Calculated properties

| crystal | symmetry | case | method | result |
|---|---|---|---|---|
| Bi1 In1 S1 | C2/m | (100) facet | band alignment in G0W0 (on r²SCAN's bands) | ionisation energy by G0W0 5.39 eV; electron affinity by G0W0 4.52 eV; barrier for holes from CdTe by G0W0 at the most stable face -0.90 eV; limiting barrier from CdTe by G0W0 -0.90 eV; barrier for electrons from CdTe by G0W0 at the most stable face -0.03 eV |
| Ag1 Bi1 Cs2 F6 | Fm-3m | (100) facet, atoms: as cut, against: InP | band alignment in G0W0 (on r²SCAN's bands) | ionisation energy by G0W0 5.16 eV; electron affinity by G0W0 -0.36 eV; barrier for electrons from InP by G0W0 4.90 eV; barrier for holes from InP by G0W0 -0.82 eV; limiting barrier from InP by G0W0 -0.82 eV |
| BeGeAs2 | I-42d | (110) surface, atoms: as cut | band alignment in G0W0 (on r²SCAN's bands) | ionisation energy by G0W0 5.83 eV; electron affinity by G0W0 4.31 eV |
| HgCd3Se4 | P-43m | (110) surface | band alignment in G0W0 (on r²SCAN's bands) | ionisation energy by G0W0 6.61 eV; electron affinity by G0W0 5.47 eV |